Simulation summary

Compound & Space group & Theory & Result \\
\hline
CdCrF$_6$ & R$\bar{3}$ & r2SCAN+U & C11 40.9 GPa; C12 1.9 GPa; C13 21.6 GPa; C33 61.8 GPa; C44 32.4 GPa; C14 -14.9 GPa \\
Hg$_2$Nb$_2$O$_7$ & Fd$\bar{3}$m & DFT (r2SCAN) & electron effective mass m* 0.27 m_e \\
Y$_2$TaC$_2$ & C2/c & DFT (r2SCAN) & maximum ρλ over the transport axes 33.5 ×10⁻¹⁶ Ω m² \\
Tl2UPuBr8 & P2/m & r2SCAN+U & volume 39.8 Å^3/atom \\
ZnSc2B2 & #65 & DFT (r2SCAN) & Drude plasma frequency 4.89 eV; √⟨v_F²⟩ 5.11 ×10⁵ m/s; interconnect figure of merit ρλ 11.1 ×10⁻¹⁶ Ω m²; minimum plasma frequency 4.28 eV; maximum plasma frequency 5.87 eV; product of resistivity and electron mean free path along the most favourable axis 8.04 ×10⁻¹⁶ Ω m² \\
Ta$_4$Nb$_3$Mo & P4/mmm & DFT (r2SCAN) & average volume of tantalum atoms by Bader partitioning 18.0 Å³; average volume of niobium atoms by Bader partitioning 17.1 Å³; average volume of molybdenum atoms by Bader partitioning 18.3 Å³ \\
NiC$_6$N$_2$H$_4$Br$_2$ & Pmc2$_1$ & r2SCAN+rVV10 & intralayer electron effective mass 2.9 m_e; electron density-of-states effective mass 2.3 m_e; effective density of states for electrons at room temperature 9e+19 per cm³; ΔE to next CB (same spin) 0.00 eV; absolute energy difference between the majority- and minority-spin conduction band edges 0.07 eV; hole eff. mass 1.2 m_e \\
Rb$_2$PuHCl$_6$ & P$\bar{1}$ & r2SCAN+rVV10 shifted to the HSE06 gap & absorption threshold for vertical transitions at α = 1 μm⁻¹ 4.00 eV; calculated optical absorption onset relative to E$_g$ 0.35 eV; absorption threshold for vertical transitions at α = 10 μm⁻¹ 6.34 eV; 589 nm absorption coefficient due to k-conserving transitions 0.00 per μm; ideal PCE at 0.5 μm absorber thickness (direct transitions only) 0.1 % \\
Ba$_3$Sc$_2$WO$_9$ & P$\bar{3}$m1 & DFT (r2SCAN) & modulus of rigidity (G) 89.9 GPa; Young's modulus E 223 GPa; negative ratio of transverse to axial strain 0.24; calculated density 6.56 g/cm3; modulus of hydrostatic compression 143 GPa; universal anisotropy index A^U 0.01 \\
Rb$_2$LiAs & Cmcm & r2SCAN+rVV10 & electron m* (∥ a) 0.19 m_e; conduction-band effective mass along c 0.20 m_e; electron effective mass along [010] 0.22 m_e \\
RbKTl$_2$I$_4$ & P2/m & r2SCAN+rVV10 & average volume of rubidium atoms by Bader partitioning 29.6 Å³; average volume of potassium atoms by Bader partitioning 23.4 Å³; average volume of thallium atoms by Bader partitioning 34.5 Å³; average volume of iodine atoms by Bader partitioning 57.4 Å³ \\
CaScMo$_2$O$_8$ & I$\bar{4}$ & r2SCAN+U & electron eff. mass (ab plane) 3.0 m_e; conduction-band effective mass along c 36 m_e \\
rocksalt calcium selenide & Fm$\bar{3}$m & r2SCAN+rVV10 & electron effective mass m* 0.40 m_e \\
La$_3$CuAg$_2$In$_3$ & P$\bar{6}$2m & DFT (r2SCAN) & partial DOS of La 5d states at E$_F$ per eV and La atom 0.96; partial DOS of La 4f states at E$_F$ per eV and La atom 0.080; partial DOS of Cu 3d states at E$_F$ per eV and Cu atom 0.053; partial DOS of Ag 4d states at E$_F$ per eV and Ag atom 0.052; partial DOS of In 5s states at E$_F$ per eV and In atom 0.028; partial DOS of In 5p states at E$_F$ per eV and In atom 0.47 \\
PuS2Cl2 & C2/m & hybrid DFT (HSE06) & calculated energy band gap 1.36 eV \\
Sr$_3$Cu$_4$Sn$_4$ & I$\bar{4}$3m & DFT (r2SCAN) & ε″ (interband, 0.5 eV) 52; ε″ (interband, 0.75 eV) 40; ε″ (interband, 1 eV) 40; ε″ (interband, 1.25 eV) 25; ε″ (interband, 1.5 eV) 18; ε″ (interband, 2 eV) 16 \\
CsRb2Na3I6 & C2/m & r2SCAN+rVV10 & closest Na–I contact distance 3.22 Å; closest Rb–I contact distance 3.62 Å; closest Cs–I contact distance 3.70 Å \\
Ba$_4$SrCl$_{10}$ & I4/m & r2SCAN+rVV10 & energy above hull (E$_{hull}$) 21 meV/atom; cohesive energy per atom 4.59 eV per atom; calculated density 3.49 g/cm3 \\
Ba$_2$AgAuBi$_2$ & P$\bar{6}$m2 & r2SCAN+rVV10 & closest Ag–Bi contact distance 2.84 Å; closest Au–Bi contact distance 2.84 Å; closest Ba–Bi contact distance 3.66 Å \\
K$_4$CePu$_3$O$_{12}$ & P$\bar{1}$ & DFT (r2SCAN) & hole effective density of states (Nv) at room temperature 1.1e+20 per cm³; separation of the two highest valence bands in the VBM spin channel 0.15 eV; magnitude of the VBM offset between spin channels 0.20 eV \\
Pd$_{12}$Au$_3$Sb & P4/mmm & DFT (r2SCAN) & volume 15.7 Å^3/atom \\
Ca$_2$MnSe$_3$ & Cmcm & hybrid DFT (HSE06) & calculated smallest direct band-gap energy E$_g$,dir 2.74 eV \\
VS2 & P63mc & r2SCAN+rVV10 & heat of formation -1.03 eV per atom \\
TiPdPtCu & I$\bar{4}$m2 & DFT (r2SCAN) & closest Pd–Cu contact distance 2.69 Å; closest Ti–Pd contact distance 2.69 Å; closest Ti–Pt contact distance 2.69 Å \\